Computed values

crystal & case & theory & remark & σ(E$_{f}$,min + E$_{m}$,LR) over samples, q = +1 [eV] \\
\hline
interstitial H in non-crystalline In-Sn oxide of metal ratio In:Sn = 9:1 & E$_{F}$ − E$_{CBM}$ = 0, Δμ = 0 with respect to ½H$_{2}$ & r2SCAN meta-GGA & a learned potential made the glass; the activation energy is too high, to judge by measurements on In-Ga-Zn oxides & 0.13 \\